According to ωB97X-D3(BJ), gaseous As(OEt)3⁺ (doublet, cation of: triethoxyarsine) has a zero-point vibrational energy (ZPVE) of 5.812 eV.
According to ωB97X-D3(BJ), gaseous RhCp(NH3) (name: ammine(cyclopentadienyl)rhodium) has a zero-point vibrational energy (ZPVE) of 3.309 eV.
According to ωB97X-D3(BJ), gaseous TiCl4(NMe3)⁺ (doublet, in loosely held pieces, cation of: tetrachloro(trimethylamine)titanium) has a zero-point vibrational energy (ZPVE) of 3.443 eV.
At the ωB97X-D3(BJ) level, gaseous SnH3Cl (name: chlorotrihydridotin) shows a zero-point vibrational energy (ZPVE) of 0.596 eV, a lowest normal-mode frequency (harmonic) of 385 cm⁻¹ and a max. harmonic vib. freq. of 2020 cm⁻¹.
According to ωB97X-D3(BJ), gaseous TeI4⁻ (doublet, anion of: tellurium tetraiodide) has a zero-point vibrational energy (ZPVE) of 0.057 eV, a lowest normal-mode frequency (harmonic) of 6 cm⁻¹ and a max. harmonic vib. freq. of 179 cm⁻¹.
At the ωB97X-D3(BJ) level, gaseous MnCl2 (name: manganese dichloride) shows a zero-point vibrational energy (ZPVE) of 0.061 eV.
According to ωB97X-D3(BJ), gaseous SiMe(OMe)3⁺ (doublet, cation of: trimethoxy(methyl)silane) has a zero-point vibrational energy (ZPVE) of 4.462 eV.
According to ωB97X-D3(BJ), gaseous V(SH)⁺ (quartet, cation of: (sulfanyl)vanadium) has a zero-point vibrational energy (ZPVE) of 0.229 eV.
According to ωB97X-D3(BJ), gaseous ZrCl4(C2H4)⁺ (doublet, in loosely held pieces, cation of: tetrachloro(ethylene)zirconium) (remark: DFT may falsely share the charge between the ion's pieces) has a zero-point vibrational energy (ZPVE) of 1.570 eV.
According to ωB97X-D3(BJ), gaseous ZnCp2⁺ (doublet, cation of: bis(cyclopentadienyl)zinc) has a zero-point vibrational energy (ZPVE) of 4.545 eV.
At the ωB97X-D3(BJ) level, gaseous Mn(CO)3 (name: tricarbonylmanganese) shows a zero-point vibrational energy (ZPVE) of 0.624 eV, a lowest normal-mode frequency (harmonic) of 36 cm⁻¹ and a max. harmonic vib. freq. of 2178 cm⁻¹.
At the ωB97X-D3(BJ) level, gaseous SiOClBr⁺ (doublet, cation of: bromochlorooxosilicon) shows a zero-point vibrational energy (ZPVE) of 0.171 eV.
According to ωB97X-D3(BJ), gaseous Sb(SiH3)⁻ (doublet, anion of: (silyl)antimony) has a zero-point vibrational energy (ZPVE) of 0.639 eV, a lowest normal-mode frequency (harmonic) of 341 cm⁻¹ and a max. harmonic vib. freq. of 2118 cm⁻¹.
At the ωB97X-D3(BJ) level, gaseous TaS⁻ (triplet, anion of: tantalum monosulfide) shows a zero-point vibrational energy (ZPVE) of 0.031 eV and a vibrational constant ω_e of 499 cm⁻¹.
According to ωB97X-D3(BJ), gaseous SnCl2(NCMe)⁻ (doublet, in loosely held pieces, anion of: (acetonitrile)dichlorotin) has a zero-point vibrational energy (ZPVE) of 1.303 eV.
At the ωB97X-D3(BJ) level, gaseous PbBr2⁻ (doublet, anion of: lead dibromide) shows a zero-point vibrational energy (ZPVE) of 0.025 eV.